Calculated properties

Crystal  System  Method  Remark  Result
CH3CH2OH* → CH3CH2O* + H* on Rh(111) already carrying 6.0 × 10¹⁴ Cl adatoms/cm²  slab area 1.01 × 10⁻¹⁴ cm² per cell  RPBE//rev-vdW-DF2  -  activation barrier from the adsorbed reactant 1.20 eV; reverse activation barrier from the separately adsorbed products 0.47 eV; energy of the transition state less that on the clean surface, both relative to the gas 0.20 eV
CH2CCHC(a) → CH2CCC(a) + H(a) on CoSi(100)-Co/Si  -  rev-vdW-DF2  this method missed its lab check  activation barrier from the adsorbed reactant 1.16 eV
the reaction SiCl3CH3* → SiCl2CH3* + Cl* on Si-terminated tetragonal WSi2(112)  -  RPBE//rev-vdW-DF2  the reactant is unbound in this method, so this means little  activation barrier from the adsorbed reactant 0.94 eV
the reaction MoO(OH)* → MoO* + OH* on Si-terminated tetragonal MoSi2(112)  -  rev-vdW-DF2  this method missed its lab check  activation barrier from the adsorbed reactant 0.88 eV